Simulation summary

| compound | case | method | remark | isotropic ¹¹B hyperfine coupling a [MHz] | axial ¹¹B hyperfine coupling b (A∥ = a + 2b) [MHz] |
|---|---|---|---|---|---|
| h-BN | O incorporated on the N sublattice next to O incorporated on the N sublattice, at the measured lattice, charge -1, spin 1/2, about C1 symmetry, nucleus: B with 3 N at 1.44 to 1.48 Å, 3.47 Å from the atom with the most spin | HSE | in a test radical the isotropic part was over 25% off the all-electron value | 3.57 | 2.21 |